DFT results

DFT (r2SCAN) gives Al substituting for Zn in ZnIn3AsTe4 [P1] (1 in 4) a lattice constant a of 6.224 Å, a b lattice parameter of 7.581 Å, a c lattice constant of 7.604 Å, an average distance from the dopant site to its 4 nearest neighbors of 2.610 Å and a relative variation of the volume per atom of 0.844 %. HISS gives orthorhombic La5FeAg2(010) [Pbam, orthorhombic] (film thickness 12.2 Å) an electron work function of 3.1 eV. optB88-vdW gives a Sb atom occupying a Se lattice site (SbSe) in tetragonal Cu3AsSe4 [I-42m, tetragonal] (1 out of 16) (remark: doubtful: it includes the strain energy of another functional's geometry) a substitution energy of 0.7 eV. DFT (PBEsol) gives an As atom occupying a Si lattice site (As_{Si}) in trigonal Sr3VSi2O8 [P-3m1, trigonal] (1 out of 6) a net spin magnetization integrated over the cell of 8 Bohr magnetons and a highest spin moment of any atom of 1.972 Bohr magnetons. optB88-vdW gives orthorhombic KNaO [Cmmm, orthorhombic] a volume per atom of 21 Å3/atom. DFT (r2SCAN) predicts that ErPdAsP [P4/nmm] has an E_f of -1.0 eV/atom. OFR2 predicts that an I atom occupying a Se lattice site (ISe) (site 5 of 8) in trigonal Ga3AlSe4 [P3m1, trigonal] (1 out of 24) (remark: doubtful: it includes the strain energy of another functional's geometry) has a substitution energy of 1.7 eV. DFT (PBEsol) predicts that a Pd atom occupying an Ir lattice site (PdIr) in cubic TiFeIrIn [F-43m, cubic] (1 out of 8) has a lattice constant a of 6.151 Å, an average distance from the dopant site to its 8 nearest neighbors of 2.673 Å and a relative variation of the volume per atom of 0.309 %. SevenNet-0 (machine-learned potential) gives monoclinic Hf2IrPd [C2/m, monoclinic] a volume per atom of 19 Å3/atom. PBE0 predicts that neutral Sr on the Sb site (SrSb) in double perovskite Sr2InSbO6 (periodic cell with 40 atoms) has a calculated ε(lowest unoccupied) − ε(highest occupied) of 0.000 eV, a net spin magnetization integrated over the cell of 3 Bohr magnetons and a highest spin moment of any atom of 0.690 Bohr magnetons. DFT (r2SCAN) gives monoclinic YScTa2N4O2 [Cm, monoclinic] (remark: doubtful: it includes the strain energy of another functional's geometry) an E_f of -2.1 eV/atom. MS0 gives tetragonal Li2AcBS4(100) [I-42m, tetragonal] (film thickness 9.5 Å) a CBM depth below vacuum of 3.7 eV. HSEsol predicts that the (110) surface of Cd2SPo [I-42d] (6.7 Å film) has a calculated energy band gap of 1.9 eV. DFT (r2SCAN) predicts that a Ni atom occupying a Cu lattice site (NiCu) in tetragonal Sr2Cu [I4/mcm, tetragonal] (1 out of 8) has a substitution energy of 0.3 eV. TM predicts that a neutral Ti monovacancy (v_{Ti}) in cubic TiVMoCo [F-43m, cubic] (periodic cell with 32 atoms) has a density of electronic states g(E) within roughly 0.4 eV on either side of the Fermi level of 0.789 states/eV per atom. DFT-LDA gives scheelite zirconium germanate a calculated widest DOS gap near the Fermi level E_F of 3.923 eV and a calculated ε(lowest unoccupied) − ε(highest occupied) of 3.923 eV. DFT (PBEsol) gives the (10-10) surface of Pt2NiAl4 [R-3m] (4.8 Å film) a calculated energy band gap of 0.0 eV. DFT (r2SCAN) predicts that a neutral Cu monovacancy (VCu) in rhombohedral Cu2Al5 [R-3m, rhombohedral] (periodic cell with 49 atoms) has a density of electronic states g(E) within roughly 0.4 eV on either side of the Fermi level of 0.328 states/eV per atom. DFT (r2SCAN) gives a neutral Ba self-interstitial (Ba_{i}) in tetragonal BaAu2O2 [I41/amd, tetragonal] (supercell size: 30 atoms, reference: pure elements) (remark: doubtful: two programs disagree under PBEsol) an energy of formation of -0.1 eV. hybrid DFT (HSE06) predicts that a neutral Ga self-interstitial (Ga_{i}) in monoclinic In7GaTe8 [C2, monoclinic] (periodic cell with 32 atoms) has a calculated ε(lowest unoccupied) − ε(highest occupied) of 0.000 eV. DFT (PBEsol) gives monoclinic Y4Ag4SeS3Te4 [Pm, monoclinic] an E_f of -1.2 eV/atom. hybrid DFT (HSE06) predicts that a (001)-oriented surface of orthorhombic lithium superoxide (LiO2) [Pbca, orthorhombic] (film thickness 11.0 Å) has a calculated lowest direct band-gap energy E_dir of 2.027 eV. vdW-DF-cx predicts that TaVCr2W2Mo2 [P-4m2] (remark: doubtful: it includes the strain energy of another functional's geometry) has an enthalpy of mixing ΔH_mix from the P-4m2 end members TaVW4Mo2 and TaVCr4Mo2 of 35.60 meV atom⁻¹. DD-RSH-CAM predicts that a Ge atom occupying a Te lattice site (GeTe) in chalcopyrite silver aluminum telluride (1 out of 16) (remark: doubtful) has a calculated widest DOS gap near the Fermi level E_F of 1.206 eV. Measurements on undoped AgAlTe2 (chalcopyrite, I-42d) find a band gap of 2.2 eV. DFT (r2SCAN) gives orthorhombic TaV5W6(001) [Immm, orthorhombic] (film thickness 19.6 Å) an avg. NN distance r_NN of 2.633 Å, a film thickness measured between the outermost atomic centers of 17.48 Å and a minimum interatomic distance of 2.579 Å. SOGGA predicts that tetragonal Nb5Mo(110) [P4/mmm, tetragonal] (film thickness 9.2 Å) has a density of electronic states g(E) within roughly 0.2 eV on either side of the Fermi level of 1.175 states/eV per atom. r2SCAN+rVV10 gives B4P3N [Imm2] (remark: doubtful: the cell and its end members may not have kept one structure) an enthalpy of mixing ΔH_mix from the Fmm2 end members BN and BP of 188.1 meV atom⁻¹. hybrid DFT (HSE06) gives monoclinic CuCd2GaTe2S2 [C2, monoclinic] a D_calc of 5.316 g/cm3, an avg. NN distance r_NN of 2.467 Å, a lattice constant a of 13.27 Å, a b lattice parameter of 5.973 Å, a c lattice constant of 5.930 Å and an interaxial angle β in the conventional cell of 115.8 degrees. optB86b-vdW gives a (10-10) slab of PdAuSb2 (approx. thickness 15 Å, Sn instead of the outermost Sb) a density of electronic states g(E) within roughly 0.2 eV on either side of the Fermi level of 0.435 states/eV per atom. DFT (PBEsol) predicts that rhombohedral FrICl2(10-10) [R-3m, rhombohedral] (film thickness 10.9 Å) has an ionisation energy of 5.8 eV. DD-RSH-CAM predicts that a neutral Te monovacancy (VTe) in hexagonal MoSeTe [P63mc, hexagonal] (periodic cell with 24 atoms) has a calculated widest DOS gap near the Fermi level E_F of 0.615 eV and a calculated ε(lowest unoccupied) − ε(highest occupied) of 0.615 eV. BEEF-vdW predicts that tetragonal Cd2Hg2ZnTe5(100) [I-4m2, tetragonal] (film thickness 6.8 Å) (remark: doubtful: it includes the strain energy of another functional's geometry) has a surface energy σ of 0.2 J/m².